Tl3Mo10O30 in C2/m was studied in r2SCAN+U, where its number of 6s electrons per thallium atom in filled states equals 1.9, its Tl 6s-band center vs. E_F (occupied states) equals -4.07 eV, its number of 6p electrons per thallium atom in filled states equals 0.4, its Tl 6p-band center vs. E_F (occupied states) equals -5.16 eV, its number of 4d electrons per molybdenum atom in filled states equals 3.4 and its Mo 4d-band center vs. E_F (occupied states) equals -6.13 eV.

Within r2SCAN+rVV10, Cs3BrCl2 in P-3m1 is found to have a number of 5p electrons per cesium atom in filled states of 6.0, a centroid of the occupied Cs 5p PDOS (E_VBM = 0) of -6.12 eV, a number of 4p electrons per bromine atom in filled states of 5.8, a centroid of the occupied Br 4p PDOS (E_VBM = 0) of -0.13 eV, a number of 3p electrons per chlorine atom in filled states of 5.8 and a centroid of the occupied Cl 3p PDOS (E_VBM = 0) of -0.59 eV.

Within r2SCAN+U, Ag₂CuPt₂O₆ in C2/m, monoclinic is found to have a number of 4d electrons per silver atom in filled states of 9.7, a centroid of the occupied Ag 4d PDOS (E_VBM = 0) of -3.07 eV, a number of 3d electrons per copper atom in filled states of 9.2, a centroid of the occupied Cu 3d PDOS (E_VBM = 0) of -3.76 eV, a number of 5d electrons per platinum atom in filled states of 7.6 and a centroid of the occupied Pt 5d PDOS (E_VBM = 0) of -3.91 eV.

Within r²SCAN, Sr₂Au₄In₂Ga in I4/mmm, tetragonal is found to have a number of 4s electrons per gallium atom in filled states of 1.2, a Ga 4s-band center vs. E_F (occupied states) of -7.09 eV, a number of 4p electrons per gallium atom in filled states of 2.7 and a Ga 4p-band center vs. E_F (occupied states) of -3.38 eV.